{"compound": "orthorhombic ordered ZrGa0.25Al0.75", "space_group": "Pmmm", "method": "MACE-MPA-0 (machine-learned potential)", "enthalpy of formation [eV per atom]": -0.47}